## bare RuAl(110) surface, surface Ru atom (bonded to 6 Al and 4 Ru, and to N of the adsorbate; 0.2 Å above the adsorbate-free surface's top heavy atom; one of 2 alike) beside intact adsorbed Zr(NMe2)4, θ = 1.00 nm⁻²
r2SCAN+rVV10 results
minimum bond distance r_min(Ru–Al): 2.58 Å
maximum bond distance r_max(Ru–Al): 2.74 Å
min. Ru-Ru bond distance: 2.90 Å
max. Ru-Ru bond distance: 3.14 Å
d(Ru–N_ads): 2.21 Å